Computed values

formula & case & theory & remark & result \\
\hline
ligand-loss step on N/Ti-terminated TiN(100) (Ti(N(CH3)2)(NH2)* → Ti(NH2)* + N(CH3)2*) & - & harmonic transition-state theory on RPBE//rev-vdW-DF2 & - & log10 of the forward rate constant in s⁻¹ (200 °C) -8.1; log10 of the forward rate constant in s⁻¹ (300 °C) -4.4; log10 of the forward rate constant in s⁻¹ (400 °C) -1.9; log10 of the backward rate constant in s⁻¹ (300 °C, per site at unit coverages) 7.9 \\
surface step CH3C(O)CHCHCHCH* + O* → CH3C(O)CHCHCHC* + OH* on the (0001) face of ruthenium & - & harmonic transition-state theory on optB88-vdW//rev-vdW-DF2 & the same calculation in rev-vdW-DF2 missed its lab check on barriers; close to its periodic image, so may depend on the cell's size & log10 of the forward rate constant in s⁻¹ (200 °C, per site at unit coverages) -1.3; log10 of the forward rate constant in s⁻¹ (300 °C, per site at unit coverages) 1.2; log10 of the forward rate constant in s⁻¹ (400 °C, per site at unit coverages) 3.0; log10 of the backward rate constant in s⁻¹ (300 °C, per site at unit coverages) 4.6 \\
the reaction AlHCl2* → AlHCl* + Cl* on Ir(111) & - & harmonic transition-state theory on RPBE//rev-vdW-DF2 & a bond is so stretched that an adsorbate may be little more than its pieces & log10 of the forward rate constant in s⁻¹ (200 °C) 8.8; log10 of the forward rate constant in s⁻¹ (300 °C) 9.5; log10 of the forward rate constant in s⁻¹ (400 °C) 10.0; log10 of the backward rate constant in s⁻¹ (300 °C, per site at unit coverages) 11.0 \\
reaction Mo(Cp)* + H* → Mo* + CpH* on Mo(321) & - & harmonic transition-state theory on RPBE//rev-vdW-DF2 & the saddle is only one stage's, and another may be higher; DFT didn't follow the whole path & log10 of the forward rate constant in s⁻¹ (200 °C, per site at unit coverages) -1.7; log10 of the forward rate constant in s⁻¹ (300 °C, per site at unit coverages) 1.0; log10 of the forward rate constant in s⁻¹ (400 °C, per site at unit coverages) 2.9; log10 of the backward rate constant in s⁻¹ (300 °C, per site at unit coverages) 6.1 \\
the reaction RhCl(CO)2* → Rh(CO)2* + Cl* on Rh(111) precovered with 6.0 CH3 per nm² & 1.01 nm² cell & harmonic transition-state theory on rev-vdW-DF2 & this method missed its lab check on clean surfaces' barriers; the layer rearranges into a higher form than its reference, and a lower one may exist; the search may have missed a lower arrangement of the layer; may be too fast, as any rise to the separated fragments isn't counted & log10 of the forward rate constant in s⁻¹ (200 °C) 7.8; log10 of the forward rate constant in s⁻¹ (300 °C) 8.8; log10 of the forward rate constant in s⁻¹ (400 °C) 9.4; log10 of the reaction probability per collision from the gas (300 °C, if the layer doesn't block it) 0.0 \\
*AlH(CH3)2 + *IrF6 → *AlH(CH3)2F + *IrF5 on the mixed Al/Ir-terminated IrAl(110) surface & - & harmonic transition-state theory on RPBE//rev-vdW-DF2 & a bond is so stretched that an adsorbate may be little more than its pieces; the surface itself rearranges; the barrier may be far too high, as the path may not begin at the reactant's lowest pose; the saddle is mainly another motion than the bond's breaking; further bonds break past the saddle & log10 of the forward rate constant in s⁻¹ (200 °C, per site at unit coverages) 5.3; log10 of the forward rate constant in s⁻¹ (300 °C, per site at unit coverages) 6.5; log10 of the forward rate constant in s⁻¹ (400 °C, per site at unit coverages) 7.4 \\
dissociation of adsorbed HCl into adsorbed Cl and H on Al/Rh-terminated RhAl(110) & - & harmonic transition-state theory on RPBE//rev-vdW-DF2 & - & log10 of the forward rate constant in s⁻¹ (200 °C) 10.1; log10 of the forward rate constant in s⁻¹ (300 °C) 10.5; log10 of the forward rate constant in s⁻¹ (400 °C) 10.7; log10 of the backward rate constant in s⁻¹ (300 °C, per site at unit coverages) 1.7; log10 of the reaction probability per collision from the gas (300 °C) -3.4 \\
surface reaction cyclo[CH(SiI)CHCHCHCH](ads) → Cp(ads) + SiI(ads) on Si-terminated hexagonal MoSi2(10-11) & - & harmonic transition-state theory on rev-vdW-DF2 & this method missed its lab check on barriers; the surface itself rearranges & log10 of the forward rate constant in s⁻¹ (200 °C) 3.3; log10 of the forward rate constant in s⁻¹ (300 °C) 5.1; log10 of the forward rate constant in s⁻¹ (400 °C) 6.3; log10 of the backward rate constant in s⁻¹ (300 °C, per site at unit coverages) 7.7 \\